zirconium diffusion along the (11-21)[1-100] symmetric tilt grain boundary in hexagonal close-packed ruthenium by r²SCAN (remark: this method missed its lab check) => Em of the Zr–vacancy complex on Ru sites, ∥ [1-100] 1.97 eV, Em of the Zr–vacancy complex on Ru sites, ∥ [11-2-6] 1.99 eV